ZnSn4O2(BO3)2 (P-4) by DFT-r2SCAN → net magnetization 0.00 μ_B/atom
LiTe (Cmcm) by r²SCAN+rVV10 → net magnetization 0.00 μ_B/atom
bismuth vanadium tetraoxide (P4/nbm, no. 125) by DFT-r2SCAN → net magnetization 0.00 μ_B/atom
AlGeSe (P2/m, no. 10) by HSE06+D3 → net magnetization 0.00 μ_B/atom
cubic antimony sesquioxide by DFT-r2SCAN → net magnetization 0.00 μ_B/atom
Ag3Ge5Sr2 (P-4m2, no. 115) by DFT-r2SCAN → net magnetization 0.00 μ_B/atom
PdCl2 (Pnnm) by DFT-PBE → net magnetization 0.00 μ_B/atom
AlPdSr (Cmcm, no. 63) by DFT-r2SCAN → net magnetization 0.00 μ_B/atom
Zn2AlSbSe2 (P3m1) by r²SCAN+rVV10 → net magnetization 0.00 μ_B/atom
Ge8Rh3Ru3 (C2, no. 5) by DFT-r2SCAN → net magnetization 0.00 μ_B/atom
AsCuGe (P213, no. 198) by DFT-PBE → net magnetization 0.00 μ_B/atom
Sc2Ru (I4/mmm) by DFT-PBEsol → net magnetization 0.00 μ_B/atom